tetragonal Ba4Pt2Si (I-42d); r2SCAN+rVV10; ΔHf: -0.6 eV atom⁻¹
monoclinic (NF3)(CF4) (Pc); HSE06+D3; net magnetic moment μ: 0.0 Bohr magnetons per atom
CsK2P (Fm-3m); r2SCAN+rVV10; ΔHf: -0.4 eV atom⁻¹
tetragonal TiPdPb(110) surface (I-4c2); r2SCAN meta-GGA; γ_surf: 1.0 J m⁻²
tetragonal Mg3As2 (magnesium arsenide) (P42/nmc), (112)-oriented surface; r2SCAN+rVV10; γ_surf: 0.8 J m⁻²
rhombohedral MgPt2Al4 (R-3m), wavelength: 800, thickness: 10; PBEsol, from the optical spectrum; plasma frequency ωp of the free electrons: 6.77 eV
NaLi3Mg2Cd2Bi4 (P-42m); r2SCAN+rVV10; V/N: 27 Å^3/atom
monoclinic HfNbONS2 (P21); r2SCAN+rVV10; ΔHf: -2.0 eV atom⁻¹
orthorhombic AlAsTe (Pnma); r2SCAN+rVV10; bulk modulus: 22 GPa
orthorhombic MnBeB3 (Pmn21); r2SCAN meta-GGA; net magnetic moment μ: 0.0 Bohr magnetons per atom
Eu2Ag6Zn3In8 (R-3m); r2SCAN meta-GGA; G-modulus: 31 GPa; modulus of elasticity: 81 GPa
cubic Sr12Nd4O15 (Im-3m); r2SCAN meta-GGA (remark: 4f moments left out); net magnetic moment μ: 0.0 Bohr magnetons per atom
rhombohedral MoO2F2 (molybdenum difluoride dioxide) (R32); r2SCAN meta-GGA; ΔHf: -2.4 eV atom⁻¹; vs expt.: MoO2F2 (phase not stated): formation enthalpy -1200 kJ/mol (298 K)
SnGeSeS (P21/m), (100) surface; r2SCAN+rVV10; γ_surf: 0.2 J m⁻²
RaBa2SrCe3ThAs8 (C2/m), temperature: 600, bands: hse06, carriers: holes, doping: 19; perturbation theory (r2SCAN); ion-clamped dielectric constant passed to AMSET: 13.6
rhombohedral BaCeO3 (barium cerate) (R-3); r2SCAN meta-GGA; net magnetic moment μ: 0.0 Bohr magnetons per atom